## orthorhombic YB (Cmcm, No. 63), neutral yttrium-site vacancy, 36-atom simulation cell
hybrid DFT (HSE06) results
DOS within ~0.4 eV of EF: 0.515 states/eV per atom

## tetragonal TiTa₂NbC₄ (I4̄m2, No. 119), (100) surface plane, thickness t = 11.0 Å
r2SCAN+SOC results
remark: doubtful: it includes the strain energy of another functional's geometry
surface energy per unit area: 1.74 J/m^2

## tetragonal Ga₃Bi (P4mm, No. 99), bismuth-site indium, 1/8 substitution
r2SCAN+SOC results
DOS within ~0.4 eV of EF: 0.398 states/eV per atom

## tetragonal TiCoPdGa (I4̄m2, No. 119), neutral titanium-site vacancy, 32-atom simulation cell
DFT (r2SCAN) results
DOS within ~0.4 eV of EF: 0.474 states/eV per atom